Computed values

DFT-PBEsol gives Zr3TiBi2Sb2 in P3m1 a D(E) averaged from about 0.2 eV below to about 0.2 eV above E_F of 0.412 states/eV per atom, a G_Hill of 44.74 GPa, a Young's modulus E in the Hill approximation of 116.1 GPa, a single-crystal elastic constant C11 of 126.7 GPa, a single-crystal elastic constant C12 of 72.74 GPa and a single-crystal elastic constant C13 of 81.15 GPa.

DFT (r2SCAN) predicts that tetragonal CaSn2S3 in I4/mmm has a heat of formation of -1.09 eV per atom.

DFT (r2SCAN) gives AlInSSe2 in Cc an ω_max(Γ) of the simulation cell of 492.9 cm^-1 and a ΔH_mix relative to Al2SSe2 (Cc) and In2SSe2 (Cc) of 3.056 meV atom⁻¹.

DFT (r2SCAN) predicts that tetragonal SiP in I4mm (on the lattice of GeP) has an in-plane ρ_0 × λ (⊥ c) of 8.187 10⁻¹⁶ Ω m² and a ρ_0λ along c of 66.90 10⁻¹⁶ Ω m².

PBEsol+D3 predicts that orthorhombic Rb3K3Hg3Te2Se in Imm2 (at 4 GPa) has a calculated smallest valence-to-conduction band gap at the same k-point of 1.881 eV.

PET-OMat-S (machine-learned potential) predicts that Pb3SSe2 in C2/m has a G_Hill of 23.81 GPa, a Young's modulus E in the Hill approximation of 61.19 GPa, a Poisson's ratio from the Hill-averaged bulk and shear moduli of 0.285, an aggregate compressional wave velocity V_P of 3.200 km/s, a speed of sound (shear waves, polycrystal) of 1.754 km/s and a Θ_D (elastic) of 189.4 K.

PBEsol+SOC predicts that ScVSi in P4/nmm (remark: doubtful: the run may have ended in a false, metastable or unconverged electronic or spin state) has a net magnetic moment μ of 0.00 μB per atom.

hybrid DFT (HSE06) gives rhombohedral InGa6P7 in R3m (-2% biaxial strain in the (0001) plane) a calculated smallest valence-to-conduction band gap at the same k-point of 2.145 eV, an E(ε) − E(0) of 10.54 meV atom⁻¹ and a mean in-plane normal stress in the tension-positive convention of -4.119 GPa.

DFT (r2SCAN) gives rhombohedral ordered W0.5Mo0.5O3 in R3m (at 4 GPa) a lowest ω_opt(Γ) (< 0 if imaginary) of -94.75 cm^-1.

DFT (r2SCAN) predicts that tetragonal B2NP in P-4m2 has a mean atomic volume of 8.6 A^3/atom.

hybrid DFT (HSE06) predicts that tetragonal NbMoPd in P4/nmm (+1% biaxial strain in the (001) plane) has a D(E) averaged from about 0.2 eV below to about 0.2 eV above E_F of 0.500 states/eV per atom, an E(ε) − E(0) of 3.667 meV atom⁻¹ and a mean in-plane normal stress in the tension-positive convention of 3.565 GPa.

DFT (r2SCAN) gives tetragonal WRu2Ni in P4/mmm (-2% uniaxial strain along [001]) a lowest ω_opt(Γ) (< 0 if imaginary) of 118.5 cm^-1.